| Crystal | Space group | Case | Method | Cubic forces at classical thermal displacements percent of harmonic | Four phonon percent of heat carrying phonons scattering | Tunnelling percent of conductivity |
|---|---|---|---|---|---|---|
| ThPo2Br2 | #12 | at T = 300 K | r²SCAN+rVV10 | 22 | 8 | 7 |
| HoAuSn | F-43m | at 300 K | DFT (r2SCAN) | 16 | 7 | 1 |